Calculated properties

With DFT-LDA, we obtain for ScBi2SeS3Cl (Cm, no. 8) (remark: doubtful: it includes the strain energy of another functional's geometry) an energy of mixing from ScBi2S4Cl and ScBi2Se4Cl in the C2/m structure of -0.758 meV/atom.